Simulation summary

* niobium nitride (NbN) (P6̄m2, no. 187), Re diffusion by exchange with a vacancy, on Nb's site, paired with a vacancy of Nb: RPBE on r²SCAN geometries (remark: not checked against measurements) Eb(solute–vacancy), with Eb > 0 for attraction 0.13 eV
* tungsten disilicide (WSi₂) (I4/mmm, no. 139), Rh diffusion by exchange with a vacancy, on Si's site, paired with a vacancy of Si: PBEsol on r²SCAN geometries (remark: not checked against measurements; may not be converged with the cell's size) Eb(solute–vacancy), with Eb > 0 for attraction 0.26 eV
* zirconium nitride (ZrN) (Fm3̄m, no. 225), Cd diffusion by exchange with a vacancy, on Zr's site, paired with a vacancy of Zr: PBEsol on r²SCAN geometries (remark: not checked against measurements) Eb(solute–vacancy), with Eb > 0 for attraction 0.05 eV
* trimolybdenum silicide (Mo₃Si) (Pm3̄n, no. 223), Sn diffusion by exchange with a vacancy, on Mo's site, paired with a vacancy of Mo: RPBE on r²SCAN geometries (remark: not checked against measurements) Eb(solute–vacancy), with Eb > 0 for attraction 1.56 eV
* dititanium nitride (Ti₂N) (P4₂/mnm, no. 136), Nb diffusion by exchange with a vacancy, on Ti's site, paired with a vacancy of Ti: r2SCAN meta-GGA (remark: not checked against measurements) Eb(solute–vacancy), with Eb > 0 for attraction 0.18 eV
* ruthenium monosilicide (RuSi) (Pm3̄m, no. 221), Ti diffusion by exchange with a vacancy, on Ru's site, paired with a vacancy of Ru: PBEsol on r²SCAN geometries (remark: not checked against measurements) Eb(solute–vacancy), with Eb > 0 for attraction 0.12 eV
* pentatitanium trisilicide (Ti₅Si₃) (P6₃/mcm, no. 193), La diffusion by exchange with a vacancy, on Ti's site, paired with a vacancy of Ti: PBEsol on r²SCAN geometries (remark: not checked against measurements) Eb(solute–vacancy), with Eb > 0 for attraction 0.55 eV
* nickel monoaluminide (NiAl) (Pm3̄m, no. 221), La diffusion by exchange with a vacancy, on Ni's site, paired with a vacancy of Ni: optB86b-vdW on r²SCAN geometries (remark: not checked against measurements; may not be converged with the cell's size; the host rearranges differently round the pair and the lone vacancy; in the lowest pair an atom of Al has filled the Ni vacancy and left its own site empty) Eb(solute–vacancy), with Eb > 0 for attraction 1.11 eV
* MoSi2 (I4/mmm), Co migration by the vacancy mechanism, on Mo's site, paired with a vacancy of Mo: PBEsol on r²SCAN geometries (remark: not checked against measurements; may not be converged with the cell's size) Eb(solute–vacancy), with Eb > 0 for attraction 0.17 eV
* AlOs (Pm3̄m, no. 221), Pd diffusion by exchange with a vacancy, on Os's site, paired with a vacancy of Os: RPBE on r²SCAN geometries (remark: not checked against measurements) Eb(solute–vacancy), with Eb > 0 for attraction 0.21 eV
* ZrB2 (P6/mmm), Li migration by the vacancy mechanism, on Zr's site, paired with a vacancy of Zr: RPBE on r²SCAN geometries (remark: not checked against measurements; may not be converged with the cell's size; a lower, disordered structure isn't counted) Eb(solute–vacancy), with Eb > 0 for attraction -0.45 eV
* Al3Sc (Pm-3m), Zr migration by the vacancy mechanism, starting from Zr on Al's site and a vacancy of Al, whose lowest pair has Zr moved to Sc's site: RPBE on r²SCAN geometries (remark: not checked against measurements; the host rearranges differently round the pair and the lone vacancy) Eb(solute–vacancy), with Eb > 0 for attraction 0.53 eV
* TiAl3 (I4/mmm), Rh migration by the vacancy mechanism, starting from Rh on Al's site and a vacancy of Al, whose lowest pair has Rh moved to Ti's site: optB86b-vdW on r²SCAN geometries (remark: not checked against measurements; the host rearranges differently round the pair and the lone vacancy) Eb(solute–vacancy), with Eb > 0 for attraction 0.59 eV
* rhodium silicide (RhSi) (Pnma, no. 62), Zr diffusion by exchange with a vacancy, on Rh's site, paired with a vacancy of Rh, axes b < a < c: PBEsol on r²SCAN geometries (remark: not checked against measurements; may not be converged with the cell's size; the host rearranges differently round the pair and the lone vacancy) Eb(solute–vacancy), with Eb > 0 for attraction 0.50 eV
* Ru2Al3 (I4/mmm), Os migration by the vacancy mechanism, on Ru's site, paired with a vacancy of Ru: r2SCAN meta-GGA (remark: not checked against measurements) Eb(solute–vacancy), with Eb > 0 for attraction 0.02 eV
* hafnium diboride (HfB₂) (P6/mmm, no. 191), Li diffusion by exchange with a vacancy, on Hf's site, paired with a vacancy of Hf: RPBE on r²SCAN geometries (remark: not checked against measurements; may not be converged with the cell's size) Eb(solute–vacancy), with Eb > 0 for attraction -0.50 eV